DFT results

PBEsol gives Cd2ScLaLi2Sb4 [P-3m1, No. 164] a volume of 26.0 Å³ per atom. r2SCAN gives Ni2Pm5 [C2/c, No. 15] a formation energy of -0.20 eV per atom. r2SCAN gives ReIrB [P63mc] a formation energy of -0.22 eV per atom. r2SCAN predicts that Sn3InRbGe2 [Pc, No. 7] has a calculated band gap of 0.06 eV. Meep, on r2SCAN+U gives Nb2Ni4O9 [P-3c1, No. 165] (gap: own, wavelength: 193, period: 100, width: 30, height: 150) a wire-grid extinction ratio at 193 nm of 29.7 dB and a wire-grid transmittance at 193 nm of 31 %. r2SCAN+rVV10 predicts that MgTl2GeSe4 (11-2) [C2/c, No. 15] (remark: perhaps lowered by a distortion) has a surface energy of 0.34 J/m². r2SCAN+rVV10 predicts that Ba2RuC18H18Cl6 [P-1, No. 2] has a volume of 11.2 Å³ per atom. Boltzmann equation in r2SCAN predicts that PtPdS2 [Pmmm, No. 47] (temperature: 300) has a mean lattice thermal conductivity in r2SCAN at 300 K of 52.8 W/(m K), a lattice thermal conductivity in its worst direction at 300 K by the Boltzmann equation in r2SCAN of 43.58 W/(m K), a ratio of the best direction's lattice thermal conductivity to the worst's at 300 K by the Boltzmann equation in r2SCAN of 1.64, a mean width of the phonons, as a share of their frequency, at 300 K by the Boltzmann equation in r2SCAN of 0.30 % and a share of the lattice thermal conductivity that is tunnelling between modes at 300 K by the Boltzmann equation in r2SCAN of 0.00 %. G₀W₀@r2SCAN predicts that BeSiP2 [C222, No. 21] has a calculated least direct gap by G0W0 with spin-orbit coupling of 2.12 eV and a calculated excess of the least direct gap over the band gap by G0W0 with spin-orbit coupling of 0.04 eV. r2SCAN predicts that rutile NbO2 has a net magnetic moment of 0.00 μB per atom. r2SCAN+rVV10 gives Ta2SiTe4 [P2_1/c, No. 14] a bulk modulus of 41 GPa. r2SCAN predicts that Sn2CuNi2Sc2Li [R3m, No. 160] has a shear modulus of 55 GPa and a Young's modulus of 142 GPa.